(101) surface of α-cristobalite SiO2 with a single-silanol density of 4.9 nm⁻², B atom (in C4H10BO2; bonded to 2 O, and to O of the surface) of the adsorbed product of the step O-H* + B(OEt)3 → O-B(OEt)2* + EtOH, adsorption density 0.61 nm⁻² | PBEsol ΔSCF on r2SCAN+rVV10 geometries (remark: its lab check passed, but had no case like this; the product may have lower forms) | B 1s core-level binding energy (CLBE, from the surface's pre-adsorption vacuum level, aligned to one measured peak): 198.21 eV
Ge (Fd-3m) with Mn on 1.56% of the Ge sites (6.8×10²⁰ cm⁻³), periodic array of neutral dopants, at the undoped r2SCAN lattice, no spin-orbit coupling, conduction band edge taken at L | r2SCAN (remark: not checked against measurements; its carriers are neither clearly free nor bound) | net magnetic moment per dopant: 3.09 Bohr magnetons | local magnetic moment of Mn: 3.74 Bohr magnetons | magnetic moment on the nearest neighbors of Mn: -0.38 Bohr magnetons
alpha-Al2O3 (R-3c), (C_O + Cu_i) complex, lowest-energy configuration for each charge state | HSE06 (remark: the spin is unsure; the supercell may bias an open shell's anisotropy; not checked against measurements) | sensitivity of the defect formation energy to biaxial tensile strain in the (001) plane, charge state +1, electron chemical potential at the VBM: -127 meV/% | strain sensitivity of the defect formation energy under [100] uniaxial tensile stress, signed minimum over orientations (q = +1, Fermi level at VBM): -54 meV/% | max. dE_f/dε over orientations (uniaxial stress ∥ [100], tensile ε > 0, q = +1, E_F = E_VBM): -34 meV/%
hexagonal La2O3, Cu_La, total magnetization (μB): 1 for q = +1, 0 for q = 0 | HISS (remark: it has rearranged away from the named sites; the same atoms are lower as another defect; such values missed their lab check) | E(q = +1, R_eq of q = 0) − E(q = +1, R_eq of q = +1): 1.13 eV | Huang–Rhys factor in charge state +1, starting from the geometry of charge state 0: 42 | effective vibrational energy ħΩ of the charge +1 state along the +1/0 configuration coordinate: 22 meV | E(q = 0, R_eq of q = +1) − E(q = 0, R_eq of q = 0): 1.25 eV | Huang–Rhys factor in charge state 0, starting from the geometry of charge state +1: 43 | effective vibrational energy ħΩ of the charge 0 state along the +1/0 configuration coordinate: 25 meV
the second transition state in the aqueous cleavage of the Si-N bond of Si(NH2)2(OH)-NH2 (a cluster model of silicon nitride) by HO2⁻ (keeping its O-O bond), 3 further explicit waters, etchant at 1 mol/L, associative path; at this point: H transfer | B3LYP-D4/C-PCM | Si–N_LG distance (LG: leaving group): 1.896 Å | absolute value of the imaginary frequency: 1041 cm-1
rock-salt PbSe (Fm-3m), Hf on Pb's site, in the growth that favours it most, with chemical potentials relative to the elements of -1.96 eV for Hf and 0 eV for Pb | r2SCAN+rVV10 with HSE06 band edges + a hydrogenic model with r2SCAN's band mass (remark: not checked against measurements) | E_form at the VBM (q = +1): -0.19 eV | E_form at the VBM (q = 0): 0.53 eV
amorphous InGaZnO4 of low density (5.53 g/cm³), O atom (bonded to 2 In, 1 Ga and 1 Zn; to 2 In and 1 Ga without the defect; 3.43 Å from the defect) at an O vacancy with one H 4.3 Å away (charge +1; as H on metal; the missing O was bonded to 3 Ga and 1 Zn; the metals nearest to the vacant site are Ga at 2.1 Å, Zn at 2.2 Å, Ga at 2.4 Å, Ga at 2.5 Å and Ga at 3.1 Å) | HSE06 on r2SCAN geometries (remark: such values missed their lab check; a learned potential made the glass; the structure isn't a minimum in HSE06) | C_Q (e²qQ/h) of ¹⁷O: 3.49 MHz
uncovered (100) face of copper, surface Cu atom (bonded to H and 8 Cu, and to Ge of the adsorbate; 0.1 Å above the adsorbate-free surface's top heavy atom; one of 3 alike) beside reacted GeH4 (split into GeH3 (on Cu) and H (on Cu)), adsorption density 0.99 nm⁻² | RPBE ΔSCF on r2SCAN+rVV10 geometries (remark: its lab check passed, but had no case like this; other products may be lower) | Cu 2p3/2 BE (vs. E_F, one-point calibration to experiment): 932.97 eV | Cu 2p3/2 BE shift from the substrate signal: 0.16 eV
a-Al2O3-coated a-InGa3Zn2O8, Al atom (bonded to 4 O at 1.79 to 2.11 Å and 1 N at 1.84 Å; bonded to the added N; 3.6 Å into the amorphous Al2O3 from the interface) at an O vacancy with added N (charge -1; 5.4 Å into the amorphous Al2O3 from the interface) in a stack | PBEsol ΔSCF on HSE06 geometries (remark: atoms' shifts narrowly missed their lab check; one small model of the interface; includes a wider rearrangement of the stack; the frozen core made Al's shifts 12% off in test molecules) | E_B − ⟨E_B⟩ for Al 2p (average taken inside the amorphous Al2O3 without the defect): -0.20 eV | initial-state contribution to the Al 2p core-level shift relative to the mean line position inside defect-free amorphous Al2O3: -0.06 eV | final-state shift ΔE_FS(Al 2p) vs. the mean line inside a-Al2O3 without the defect: -0.14 eV
wurtzite GaN (P63mc), (Mn_Ga + Si_Ga) complex, charge +1, spin 2, about Cs symmetry, nucleus: Ga with 4 N at 1.94 to 1.98 Å, 3.19 Å from the atom with the most spin | r2SCAN on HSE06 geometries | ⁶⁹Ga quadrupolar coupling constant C_Q: 8.53 MHz | Voronoi atomic spin population ρ: 0.006 electrons
uncovered (111) face of platinum, surface Pt atom (bonded to 2 H and 9 Pt; 0.1 Å above the adsorbate-free surface's top heavy atom; one of 2 alike) beside reacted SiH3(NiPr2) (split into C6H14NSi (on Pt) and 3 × H (on Pt)), adsorption density 0.94 nm⁻² | r2SCAN ΔSCF on r2SCAN+rVV10 geometries (remark: its lab check passed, but had no case like this; other products may be lower) | Pt 4f7/2 BE (vs. E_F, one-point calibration to experiment): 71.02 eV | Pt 4f7/2 BE shift from the substrate signal: -0.04 eV | Pt 4f7/2 CLS in the initial-state approximation, relative to the substrate peak: -0.33 eV | Pt 4f7/2 XPS shift due to final-state effects, measured from the substrate's own peak: 0.29 eV
tetragonal niobium arsenide NbAs (I41md), freestanding 0.69 nm (100) film, 4 layers of atoms, upper face decorated with ordered nitrogen adatoms (2.4 nm⁻²), J ∥ [010], T = 300 K | RPBE on rescaled r2SCAN geometries (remark: not checked against measurements; functionals differ widely on its moments) | G_ball/W: 2.24 G₀/nm | ballistic conductance per unit cross-sectional area: 0.248 ×10¹⁵ S/m² | ballistic conductance per unit area normalised by its bulk value: 4.63 | conductivity normalised by its bulk value at the same constant τ: 1.55 | percentage of ballistic conductance carried by majority-spin electrons: 38 % | ballistic conductance relative to the clean film along the same crystal direction: 0.529
AlN(10-10) with all Al on-top sites singly occupied by NH2 and all N on-top sites by H, band of the symmetric N-H stretch of NH2 bonded to Al and Hf (one mode per cell) at the reacting site before the step N-H* + N-Hf(NH2)3* → (N)2Hf(NH2)2* + NH3 (earlier: HfCl4 binds at N-H and loses Cl as HCl, then NH3 replaces the grafted group's Cl with NH2, releasing HCl (three times)), 0.9 nm² supercell | PBEsol (remark: another conformer than in r2SCAN+rVV10) | harmonic vibrational frequency: 3337 cm-1
RuCl2(ads) → RuCl(ads) + Cl(ads) over Si-precovered (14.4 per nm²) Ru/Si-terminated RuSi(110) of the CsCl type, 0.97 nm² surface supercell | harmonic transition-state theory on rev-vdW-DF2 (remark: this method missed its lab check on clean surfaces' barriers; an adsorbed state may be short-lived; the surface itself rearranges; the saddle has no imaginary mode on a rigid slab; a lower path, on which other bonds change too, may exist) | log10(k_rev/s⁻¹) at 300 °C, per site at unit coverages: 3.1
bixbyite In2O3 (Ia-3), (Ga_In + Ga_In) complex, lowest-energy configuration for each charge state | r2SCAN (remark: the pair may not be bound; not checked against measurements) | lowest eigenvalue of the elastic dipole tensor in charge state 0 (positive for lattice expansion): -19.0 eV | intermediate eigenvalue of the elastic dipole tensor in charge state 0 (positive for lattice expansion): -18.3 eV | P_1 in the 0 charge state (elastic dipole principal values ordered P_1 ≥ P_2 ≥ P_3, positive for dilatation of the crystal): -15.0 eV
ZB GaAs, Co_Ga, charge -1, spin 3/2, about Td symmetry, nucleus: As with 4 Ga at 2.45 to 2.46 Å, 10.12 Å from the atom with the most spin, mean of 12 alike | DD-PBE0 on HSE06 geometries (remark: the isotropic part lacks core polarization) | A_iso(⁷⁵As): 2.24 MHz | ⁷⁵As anisotropic hyperfine constant b (A∥ = a + 2b): 0.26 MHz
Pca2₁ Hf0.5Zr0.5O2 with 6.25% Mg on cation sites, compensated by vacancies on 3.12% of O sites, polar-phase (001) in-plane lattice, ε_∥ = 0%, this phase in its lowest-energy epitaxial orientation, single quasirandom Hf15Zr15Mg2O62 supercell | r2SCAN+rVV10 | V per cation: 33.43 Å³ | σ_in-plane, mean (+ tensile, − compressive): 0.1 GPa
gaseous InH2Ph, name: dihydrido(phenyl)indium | binary-encounter-Bethe (BEB) theory on G0W0 levels//ωB97X-D3(BJ) (remark: this method missed its lab check) | total electron ionization (EI) cross-section maximum: 19.4 Å²
an O vacancy near the interface of SiO2 on Si0.5Ge0.5(001) strained to Si, 0.9 Å into the Si0.5Ge0.5 from interface 1, total charge 0, reaction: Si-Si + H2O → Si-OH + H-Si | HISS (remark: one path at one site in one model; the bonds that change differ from those named; the reactants have a lower arrangement; not checked against measurements) | E_TS − E_IS: 0.28 eV | reaction energy: -1.36 eV
the reaction SiH3Cl* → SiH2Cl* + H* on Si-terminated TaSi2(10-12) precovered with 7.9 Br per nm², 1.53 nm² cell | RPBE//rev-vdW-DF2 (remark: the surface itself rearranges; an adsorbed state may be short-lived; the layer has a lower arrangement that the search missed; may include a further rebuilding of the surface; the reactant is unbound in this method, so this means little) | activation energy (E_a) relative to the adsorbed reactant state: 1.85 eV
protonolysis reaction Sn(NH2)3Cl(g) + NH3(g) → Sn(NH2)4(g) + HCl(g) | ωB97X-D3(BJ) | Sn-N distance (new bond, first product): 2.01 Å | Mayer's bond order for the new tin-nitrogen bond in the first-listed product: 0.99 | Hirshfeld atomic charge of tin in product 1: 0.68 e | d(H–Cl) of the new bond in the second product: 1.28 Å | MBO(H–Cl) for the new bond in the second product: 0.99
zinc-blende GaSb, Rh_Ga, at the chemical-potential limit giving the lowest formation energy, Δμ(Rh) = -1.27 eV, Δμ(Ga) = -0.26 eV (elemental references) | r2SCAN+rVV10 with HSE06 band edges (remark: an unsure finite-size correction; the defect may not keep this charge in a larger cell; not checked against measurements) | E_form at the VBM (q = +2): 2.96 eV
amorphous In-Ga-O with In:Ga = 1:5, Ga atom (bonded to 4 O; 3.59 Å from the defect) at interstitial H (charge +1; as a hydroxyl; nearest metals Ga at 2.3 Å, Ga at 2.5 Å, Ga at 2.5 Å, Ga at 2.7 Å and Ga at 3.2 Å) | HSE06 on r2SCAN geometries (remark: such values missed their lab check; a learned potential made the glass) | ⁷¹Ga QCC (C_Q): 23.9 MHz
amorphous In-Zn-O with In:Zn = 1:5, Zn atom (bonded to 4 O; 1.98 Å from the defect) at an O vacancy with one H 4.0 Å away (charge -1; as H on metal; the missing O was bonded to 4 Zn; the metals nearest to the vacant site are In at 1.9 Å, Zn at 2.0 Å, Zn at 2.0 Å, Zn at 2.0 Å and In at 3.2 Å) | LAK on r2SCAN geometries (remark: such values missed their lab check; a learned potential made the glass; it may ionize in a larger cell; metals trap two of the electrons, and in HSE06 such forms are almost never as stable as charge +1) | ⁶⁷Zn C_Q: -16.0 MHz